Calculated properties

Task: estimate the r²SCAN+rVV10 result for C24H26N4O4 (P-1).
Answer: formation energy -0.1 eV per atom

Task: estimate the r²SCAN+rVV10 result for Ba1 Na2 S7 U2 (I4/mmm, No. 139).
Answer: formation energy -1.7 eV per atom

Task: estimate the r²SCAN+rVV10 result for I7 Ta3 Te1 (P3m1, No. 156).
Answer: formation energy -0.6 eV per atom

Q: What does r2SCAN give for Sr5Zn5Ga2 (C2/m)?
A: The formation energy is -0.2 eV per atom.

Task: estimate the r²SCAN+U result for Ho2CuB8O16 (Pbam).
Answer: formation energy -2.8 eV per atom

Task: estimate the r2SCAN result for Pd5 V1 (Cmmm, No. 65).
Answer: formation energy -0.2 eV per atom

Q: What does r2SCAN give for Cu3 La2 Ni1 (Pmm2, No. 25)?
A: The formation energy is -0.2 eV per atom.

Task: estimate the r2SCAN result for La5 Ni2 Te1 (I4/mcm, No. 140).
Answer: formation energy -0.6 eV per atom

Task: estimate the r2SCAN result for Al5 Cu1 V6 (Immm, No. 71).
Answer: formation energy -0.3 eV per atom

Task: estimate the r²SCAN+rVV10 result for C16H36N4NiO4P2S4 (P-1).
Answer: formation energy -0.3 eV per atom

Q: What does r²SCAN+rVV10 give for GaSiS3 (P-31m)?
A: The formation energy is -0.7 eV per atom.

Q: What does r2SCAN give for Au5 Ca2 Ga4 (Fmmm, No. 69)?
A: The formation energy is -0.5 eV per atom.

In the lab, NaSn (I41/acd) shows a formation enthalpy of -12 kcal/mol (298 K).
Q: What does r2SCAN give for β-NaSn?
A: The formation energy is -0.3 eV per atom.

Q: What does r2SCAN give for Mg1 Rh4 Y3 (R-3m, No. 166)?
A: The formation energy is -0.8 eV per atom.

Task: estimate the r²SCAN+rVV10 result for C3H5NO3 (P21/c).
Answer: formation energy -0.7 eV per atom

Task: estimate the r2SCAN result for L21 Fe2CrAl.
Answer: formation energy 0.0 eV per atom